Calculated properties

HSE06+SOC gives electrons in Sr2Zn2O2SeS (space group P3m1) a Seebeck coefficient at 900 K (doping 1e+18 per cm³) of -478 μV/K, a Seebeck coefficient at 900 K (doping 1e+19 per cm³) of -284 μV/K and a Seebeck coefficient at 900 K (doping 1e+20 per cm³) of -116 μV/K.

r2SCAN+SOC gives p-type conduction in CuMgInTe₃ (space group Cm) (remark: The undoped crystal's own electrons and holes change the coefficient by 10 μV/K or more up to 10¹⁸ per cm³ at 900 K, and the second set's often at heavier doping and lower temperature too. Those values hang on the gap, and on giving electrons and holes the same relaxation time. r2SCAN usually makes a gap too narrow. HSE06 gives these bands a gap of 1.24 eV) a Seebeck coefficient at 900 K (doping 1e+18 per cm³) of 340 μV/K, a Seebeck coefficient at 900 K (doping 1e+19 per cm³) of 449 μV/K, a Seebeck coefficient at 900 K (doping 1e+20 per cm³) of 264 μV/K and a Seebeck coefficient at 900 K (doping 1e+21 per cm³) of 104 μV/K.